Computed values

Q: What does DFT-r2SCAN give for the Sc-Zr-Ir compound ScZrIr<sub>6</sub> [P4/mmm]?
A: The mean Bader atomic volume of scandium is 8.7 Å³, the mean Bader atomic volume of zirconium is 10.8 Å³ and the mean Bader atomic volume of iridium is 17.1 Å³.

Q: What does DFT-r2SCAN give for the 237Np Mössbauer spectrum of strontium zinc neptunium oxide (SrZnNpO<sub>5</sub>) [C2/c]?
A: The isomeric shift of Np referred to NpAl<sub>2</sub> is -62 mm/s.

Q: What does DFT-r2SCAN give for CrCoGe [P63/mmc]?
A: The ε<sub>2</sub>^inter(3 eV) is 12 and the ε<sub>2</sub>^inter(5 eV) is 9.6.

Task: estimate the r²SCAN+rVV10 shifted to the HSE06 gap result for C<sub>8</sub>H<sub>8</sub>N<sub>8</sub>O<sub>7</sub> [P-1].
Answer: optical absorption edge at 1 μm⁻¹ (direct transitions only) 3.03 eV, calculated E<sub>onset</sub> − E<sub>g</sub> 0.01 eV, optical absorption edge at 10 μm⁻¹ (direct transitions only) 3.05 eV, direct absorption coefficient at 589 nm 0.00 per μm and ideal PCE at 0.5 μm absorber thickness (direct transitions only) 4.2 %